{"formula": "reaction NbO2Br(g) + e⁻ → NbOBr⁺(g) + O⁻(g) + e⁻", "xc": "PBE0-D3(BJ)//ωB97X-D3(BJ)", "remark": "not checked against measurements", "thermochemical threshold energy at 0 K [eV]": 12.97}
{"formula": "ZrCp(NMe2)3 adsorbed on amorphous SiO2 with 4.1 Si-CH3 per nm²", "case": "not dissociated, surface concentration 0.69E14 cm-2", "xc": "r2SCAN+rVV10", "remark": "one small patch, and a learned potential made the glass", "shortest nonbonded distance from adsorbate Zr to surface H [Å]": 3.30, "largest change in Zr-C bond length on adsorption [Å]": 0.042, "largest change in Zr-N bond length on adsorption [Å]": -0.011}
{"formula": "V_O near the interfaces of a Hf0.5Zr0.5O2/SiO2 bilayer on Si(001)", "case": "0.1 Å into the amorphous SiO2 from interface 1, the upper (001) face of Si against SiO2, at a site bonded to 2 Si, Fermi level at the VBM of Si, against O2 molecules", "xc": "HISS", "remark": "one site in one model; not checked against measurements", "formation energy (charge 0) [eV]": 4.82}
{"formula": "clean ruthenium (0001) surface", "case": "reaction Ta(NMe2)5 → Ta(NMe2)4* + NMe2* (Ta(NMe2)5 = pentakis(dimethylamido)tantalum) at a full inhibitor layer of acetic acid (bound by AcOH → C2H3O2* + ½ H2; 7.6 per nm²), less one molecule per cell,, 1.57 nm² supercell, gas pressure 10 Pa", "xc": "transition-state theory on r2SCAN+rVV10", "remark": "not checked against measurements; a surface atom is drawn up, over an unknown barrier; from a constrained structure, not a true saddle; with estimated vibrations", "log10 of the prefactor of the reaction from the adsorbed state in s⁻¹ (250 °C)": 9.0, "log10 of the rate constant of the reaction from the adsorbed state in s⁻¹ (250 °C)": -55.9}